DFT results

Within PBEsol ΔSCF on r²SCAN+rVV10 geometries, a Mo atom (bonded to 6 C) of gaseous hexacarbonylmolybdenum (Mo(CO)6) (isolated molecule) (remark: its lab check passed, but lacked some of these elements; its calibration, in a metal, may not carry over; less sure for a transition metal in a compound) is found to have a Mo 3d5/2 ionization potential (IP, relative to vacuum, aligned to one experimental line) of 234.79 eV.
benzotriazole adsorbed on Ir(111), with a quarter layer of O in fcc hollows (2×2) (coverage 0.98 per nm², intact) was studied in vdW-DF2, where its shortest interfacial N-Ir bond, adsorbate N to substrate Ir equals 2.14 Å.